{"formula": "Sc2RuIn", "sg": "P4/mmm", "xc": "RPBE + Boltzmann transport with electron-phonon scattering", "remark": "the same calculation in r2SCAN missed its lab check", "phonon-limited resistivity at 295 K (along a) [μΩ cm]": 19.0, "phonon-limited resistivity at 295 K (along c) [μΩ cm]": 9.68, "phonon-limited resistivity at 295 K (from the conductivity's mean over directions) [μΩ cm]": 14.4, "electron mean free path at 295 K, as ρλ over the phonon-limited resistivity [nm]": 12.4}
{"formula": "WRh3", "sg": "P6_3/mmc", "xc": "RPBE + Boltzmann transport", "remark": "the same calculation in r2SCAN missed its lab check", "phonon-limited resistivity at 295 K (along a) [μΩ cm]": 24.2, "phonon-limited resistivity at 295 K (along c) [μΩ cm]": 20.3, "phonon-limited resistivity at 295 K (averaged over directions) [μΩ cm]": 22.7}
{"formula": "MoSi2-type Ti2Zn", "sg": "I4/mmm", "xc": "PBEsol + Boltzmann transport with electron-phonon scattering", "remark": "the same calculation in r2SCAN missed its lab check", "phonon-limited resistivity at 295 K (along a) [μΩ cm]": 46.9, "phonon-limited resistivity at 295 K (along c) [μΩ cm]": 49.6, "phonon-limited resistivity at 295 K (from the conductivity's mean over directions) [μΩ cm]": 47.8, "electron mean free path at 295 K, as ρλ over the phonon-limited resistivity [nm]": 2.05}
{"formula": "Cu3Au-type ZrIr3", "xc": "r²SCAN + Boltzmann transport with electron-phonon scattering", "remark": "this method missed its lab check", "phonon-limited resistivity at 295 K [μΩ cm]": 9.13, "electron mean free path at 295 K, as ρλ over the phonon-limited resistivity [nm]": 9.20}
{"formula": "Ta2Si", "sg": "I4/mcm", "xc": "RPBE + Boltzmann transport", "remark": "the same calculation in r2SCAN missed its lab check", "phonon-limited resistivity at 295 K (along a) [μΩ cm]": 45.8, "phonon-limited resistivity at 295 K (along c) [μΩ cm]": 30.2, "phonon-limited resistivity at 295 K (averaged over directions) [μΩ cm]": 39.0}
{"formula": "beta-PdCu", "xc": "RPBE + Boltzmann transport with electron-phonon scattering", "remark": "the same calculation in r2SCAN missed its lab check", "phonon-limited resistivity at 295 K [μΩ cm]": 4.44, "electron mean free path at 295 K, as ρλ over the phonon-limited resistivity [nm]": 22.8}
{"formula": "LiRhAl2", "sg": "Fm-3m", "xc": "r²SCAN + Boltzmann transport with electron-phonon scattering", "remark": "this method missed its lab check", "phonon-limited resistivity at 295 K [μΩ cm]": 8.57, "electron mean free path at 295 K, as ρλ over the phonon-limited resistivity [nm]": 9.77}
{"formula": "Heusler Cu2HfAl", "xc": "r²SCAN + Boltzmann transport", "remark": "this method missed its lab check", "phonon-limited resistivity at 295 K [μΩ cm]": 12.9, "phonon-limited resistivity at 373 K [μΩ cm]": 16.5, "phonon-limited resistivity at 673 K [μΩ cm]": 30.1}
{"formula": "L21 LuCu2In", "xc": "RPBE + Boltzmann transport with electron-phonon scattering", "remark": "the same calculation in r2SCAN missed its lab check", "phonon-limited resistivity at 295 K [μΩ cm]": 15.0, "electron mean free path at 295 K, as ρλ over the phonon-limited resistivity [nm]": 9.17}